According to GGA-PBEsol, Cs2LiIrC6N6 (Fm-3m) (+3.6% biaxial strain in the (001) plane, other dimensions held) (remark: without LO-TO splitting) has a highest phonon wavenumber at q = 0 (without LO–TO splitting) of 2208 1/cm.
At the DFT-LDA level, B₂NP (P6̄m2) (remark: without LO-TO splitting) shows a highest phonon wavenumber at q = 0 (without LO–TO splitting) of 1380 1/cm.
At the PET-OMat-S (machine-learned potential) level, TiSiO₄ (Cmmm) (-0.5% biaxial strain parallel to (001)) (remark: without LO-TO splitting) shows a highest phonon wavenumber at q = 0 (without LO–TO splitting) of 839 1/cm.
At the SevenNet-l3i5 (machine-learned potential) level, NaSb₂NbO₆ (P4mm) (remark: without LO-TO splitting) shows a highest phonon wavenumber at q = 0 (without LO–TO splitting) of 848 1/cm.